Calculated properties

wurtzite SiGe in P63mc, No. 186, indium on the silicon site, 1 out of 18; PET-OMat-S (machine-learned potential); substitution energy E_sub: 0.76 eV
ZnNi4Zr in F-43m, No. 216, hafnium on the zirconium site, 1 out of 4; PBE (remark: doubtful: it includes the strain energy of another functional's geometry); substitution energy E_sub: 0.02 eV
Al7Au3Lu in R-3c, No. 167, lithium on the gold site, 1 out of 12; r²SCAN; substitution energy E_sub: 2.09 eV
GeSiO4 in Cmmm, No. 65, nitrogen on the oxygen site (next to 1 Ge and 2 Si), 1 out of 16; SevenNet-l3i5 (machine-learned potential); substitution energy E_sub: 4.94 eV
CdZn5O6 in Pmm2, Ni substituting for Zn (site 1 of 3), 1 in 10; PBE; substitution energy E_sub: 2.12 eV
SbI4 in Imma, No. 74, lead on the antimony site, 1 out of 6; LDA; substitution energy E_sub: -0.42 eV
beta-GaN, tin on the gallium site, 1 out of 16; PBE+D3(BJ) (remark: doubtful: it includes the strain energy of another functional's geometry); substitution energy E_sub: 2.17 eV
tetragonal HfO2, titanium on the hafnium site, biaxial ε∥ = +0.5% on (001), doping level 1/8; PBEsol (remark: doubtful); substitution energy E_sub: 1.64 eV
B4 MgO, indium on the magnesium site, 1 out of 18; LDA (remark: doubtful: it includes the strain energy of another functional's geometry); substitution energy E_sub: 3.61 eV
GeBi2Te4 in R-3m, No. 166, antimony on the tellurium site (3-fold site), 1 out of 16; SevenNet-0 (machine-learned potential) (remark: doubtful: it includes the strain energy of another functional's geometry); substitution energy E_sub: 0.72 eV
C16 RhZr2, palladium on the rhodium site, 1 out of 8; r²SCAN; substitution energy E_sub: 0.34 eV
fcc In, cadmium substitutional, 1 out of 27; SevenNet-0 (machine-learned potential); substitution energy E_sub: 0.07 eV
Li2TaNbO6 in R3, Zr substituting for Ta, 1 in 4; PBEsol (remark: doubtful); substitution energy E_sub: 1.55 eV
La2O2Se in P-3m1, No. 164, sulfur on the selenium site, 1 out of 6; PET-OMat-S+D3(BJ) (machine-learned potential); substitution energy E_sub: -0.47 eV
Si8C5Ge3 in P-4, No. 81, boron on the carbon site (site 4 of 4), 1 out of 10; PBE (remark: doubtful: it includes the strain energy of another functional's geometry); substitution energy E_sub: 0.08 eV
ZrHf3N4 in Pm-3m, No. 221, oxygen on the nitrogen site (next to 4 Hf and 2 Zr), 1 out of 16; AM05 (remark: doubtful: it includes the strain energy of another functional's geometry); substitution energy E_sub: -0.81 eV
MoWC2 in Pmm2, No. 25, nitrogen on the carbon site (next to 2 Mo and 4 W), 1 out of 16; BLYP (remark: doubtful: it includes the strain energy of another functional's geometry); substitution energy E_sub: -1.25 eV
rock-salt NbC, vanadium on the niobium site, 1 out of 16; PBEsol; substitution energy E_sub: 0.64 eV
zinc-blende AlP, selenium on the phosphorus site, 1 out of 27; rSCAN (remark: doubtful: it includes the strain energy of another functional's geometry); substitution energy E_sub: 0.57 eV
Mo2S3Se in P3m1, No. 156, arsenic on the sulfur site (site 1 of 3), 1 out of 12; PBE+D3(BJ); substitution energy E_sub: 1.85 eV
SnSi5C6 in R3, No. 146, boron on the carbon site (site 4 of 4), 1 out of 12; PET-OMAD-S+D3(BJ) (machine-learned potential); substitution energy E_sub: 1.31 eV
GeSi7 in R3m, No. 160, boron on the silicon site (site 6 of 7), 1 out of 28; MACE-MPA-0 (machine-learned potential); substitution energy E_sub: 0.92 eV
Hg3Cd3Se2Te4 in P3m1, No. 156, indium on the cadmium site (next to 3 Se and 1 Te), 1 out of 9; SevenNet-l3i5+D3(BJ) (machine-learned potential); substitution energy E_sub: 0.19 eV
B1 NaF, lead on the sodium site, 1 out of 16; PBEsol; substitution energy E_sub: 4.88 eV
Ta4CN in P-3m1, No. 164, molybdenum on the tantalum site (next to 3 C), 1 out of 16; r²SCAN (remark: doubtful: it includes the strain energy of another functional's geometry); substitution energy E_sub: 1.00 eV
hexagonal perovskite MgCsCl3, rubidium on the cesium site, 1 out of 6; MACE-MPA-0 (machine-learned potential); substitution energy E_sub: 0.20 eV
InSb, tin on the indium site, 1 out of 16; r²SCAN (remark: doubtful); substitution energy E_sub: 0.74 eV
W4SSe7 in Pm, No. 6, phosphorus on the selenium site (site 2 of 7), 1 out of 14; optB88-vdW (remark: doubtful: it includes the strain energy of another functional's geometry); substitution energy E_sub: 1.01 eV
CaKCO3F in P-6m2, No. 187, barium on the potassium site, 1 out of 4; r²SCAN; substitution energy E_sub: 0.82 eV
BiSc2SbSe4Te2 in P1, No. 1, sulfur on the tellurium site (next to 2 Bi and 1 Sb), 1 out of 6; PBE+D3(BJ); substitution energy E_sub: -0.43 eV
SnSi3O8 in Immm, No. 71, bismuth on the tin site, 1 out of 4; WC (remark: doubtful: it includes the strain energy of another functional's geometry); substitution energy E_sub: 4.52 eV
MoSeTe in P-6m2, Nb substituting for Mo (next to 6 Se), 1 in 8; vdW-DF-C09 (remark: doubtful: it includes the strain energy of another functional's geometry); substitution energy E_sub: -0.99 eV